Computed values

[r²SCAN+rVV10] Zn3Pd2Y in No. 191: average DOS within approximately ±0.2 eV of the Fermi level = 0.514 states/eV per atom
[TASK] Sn6Mn5 in No. 71 (remark: not the ground state): net magnetic moment μ = 1.7 μB per atom